Computed values

DFT-r2SCAN gives Co1 Sc2 Sn2 in I4_1/amd, no. 141 a mean Bader charge (Sc) of 1.39 e, a mean Bader charge (Co) of -0.97 e and a mean Bader charge (Sn) of -0.91 e.
DFT-r2SCAN gives Ga1 In4 Sn4 in P2/m, no. 10 a resistivity times mean free path along worst axis of 10.8 ×10⁻¹⁶ Ω m².
DFT-r2SCAN gives PrGa3(BO3)4 in R32 a nearest neighbours (B–O) of 1.36 Å, a nearest neighbours (Ga–O) of 1.92 Å and a nearest neighbours (Pr–O) of 2.41 Å.
DFT-r2SCAN predicts that Au4 Ba3 Cu2 in C2/m, no. 12 has a permittivity at 633 nm (ε1) of -2.9 and a permittivity at 633 nm (ε2) of 13.